With r2SCAN+rVV10, we obtain for HfCp2Cl2 adsorbed on bare Mo(110) (coverage 0.89 per nm², reacted: split into HfC10H9Cl (on Mo), H (on Mo) and Cl (on Mo), 1 Hf-Cl and 1 C-H bonds opened) (remark: this method missed its lab check; other products may be lower) an energy of reactive adsorption from the gas phase, negative for exothermic adsorption of -3.89 eV.

With ωB97M-V//r2SCAN+rVV10, we obtain for HCl adsorbed on amorphous HfO2 with 6.7 OH per nm² (coverage 0.84 per nm², reacted: split into Cl (on Hf) and H (on O), 1 Cl-H bond opened) (remark: not checked against measurements; one small patch, and a learned potential made the glass; other products may be lower) an energy of reactive adsorption from the gas phase, negative for exothermic adsorption of -1.58 eV.

With ωB97M-V//r2SCAN+rVV10, we obtain for SiCl4 adsorbate on the clean (110) face of rutile-structured GeO2 (coverage 0.93 per nm², reacted: split into SiCl3 (on O) and Cl (on Ge), 1 Si-Cl bond opened) (remark: not checked against measurements; depends on the slab's thickness; other products may be lower) an energy of reactive adsorption from the gas phase, negative for exothermic adsorption of -2.11 eV.

With r2SCAN+rVV10, we obtain for AlMe3 adsorbed on chlorinated rutile TiO2(110), with 2.6 terminal Cl and 2.6 bridging Cl per nm² (coverage 0.87 per nm², reacted: split into AlCH3 (on Cl and O) and C2H6 (unbound), 2 Al-C bonds opened and 1 C-C bond formed) (remark: not checked against measurements; electrons probably enter the slab's conduction band, so it's sensitive to the cell and method; depends on the slab's thickness; counts from the monomer, though the vapour can be largely dimers; other products may be lower) an energy of reactive adsorption from the gas phase, negative for exothermic adsorption of -3.41 eV.

With HSE06-D3//r2SCAN+rVV10, we obtain for SiH2(NEt2)2 adsorbed on dried amorphous SiO2, with strained, exposed Si and 1.4 free OH per nm² (coverage 0.69 per nm², reacted: split into SiC4H12N (on O) and C4H10N (on Si), 1 Si-N bond opened) (remark: the same calculation in r2SCAN+rVV10 missed its lab check; one small patch, and a learned potential made the glass; the surface is metastable, as it has a lower form; other products may be lower) an energy of reactive adsorption from the gas phase, negative for exothermic adsorption of -4.01 eV.

Calculations on HfCl4 adsorbed on fluorinated wurtzite ZnO(10-10), with 11.9 F per nm² (coverage 0.75 per nm², reacted: split into HfCl3 (on F, O and Zn) and Cl (on Zn), 1 Hf-Cl bond opened) with HSE06-D3//r2SCAN+rVV10 (remark: not checked against measurements; the surface is metastable, as it has a lower form; other products may be lower) yield an energy of reactive adsorption from the gas phase, negative for exothermic adsorption of -2.84 eV.

Calculations on trisilylamine adsorbed on hydroxylated rutile SnO2(110), with 4.7 terminal OH and 4.7 bridging OH per nm² (coverage 0.78 per nm², reacted: split into Si3NH7 (on O) and H2 (unbound), 2 Si-H bonds opened and 1 H-H bond formed) with RPBE-D3//r2SCAN+rVV10 (remark: not checked against measurements; electrons probably enter the slab's conduction band, so it's sensitive to the cell and method; depends on the slab's thickness; other products may be lower) yield an energy of reactive adsorption from the gas phase, negative for exothermic adsorption of -2.03 eV.

Calculations on SiH2Cl2 adsorbate on a bare m-ZrO2(-111) slab (coverage 0.75 per nm², reacted: split into SiH2Cl (on O and Zr) and Cl (on Zr), 1 Si-Cl bond opened) with HSE06-D3//r2SCAN+rVV10 (remark: not checked against measurements; other products may be lower) yield an energy of reactive adsorption from the gas phase, negative for exothermic adsorption of -2.88 eV.

Calculations on SiMe3Cl adsorbed on bare TiN(111), ending in Ti (coverage 1.08 per nm², reacted: split into SiC2H4 (on Ti), 3 × H (on Ti), CH2 (on Ti) and Cl (on Ti), 1 Si-C, 1 Si-Cl and 3 C-H bonds opened) with vdW-DF2 (remark: the same calculation in r2SCAN+rVV10 missed its lab check; other products may be lower) yield an energy of reactive adsorption from the gas phase, negative for exothermic adsorption of -7.43 eV.

With vdW-DF2, we obtain for AlHMe2 adsorbed on Ir(111), with a quarter layer of O in fcc hollows (2×2) (coverage 0.98 per nm², reacted: split into AlCH3 (on Ir and O), H (on Ir) and CH3 (on O), 1 Al-H and 1 Al-C bonds opened) (remark: not checked against measurements; counts from the monomer, though the vapour can be largely dimers) an energy of reactive adsorption from the gas phase, negative for exothermic adsorption of -3.11 eV.

With ωB97M-V//r2SCAN+rVV10, we obtain for EtSH adsorbed on bare bixbyite In2O3(111) (coverage 0.56 per nm², reacted: split into C2H5S (on In) and H (on O), 1 S-H bond opened) (remark: not checked against measurements; other products may be lower) an energy of reactive adsorption from the gas phase, negative for exothermic adsorption of -2.51 eV.

Calculations on InMe3 adsorbed on bare α-Al2O3(0001) (coverage 0.73 per nm², reacted: split into InCH3 (on O) and 2 × CH3 (on Al), 2 In-C bonds opened) with r2SCAN+rVV10 (remark: not checked against measurements; other products may be lower) yield an energy of reactive adsorption from the gas phase, negative for exothermic adsorption of -3.33 eV.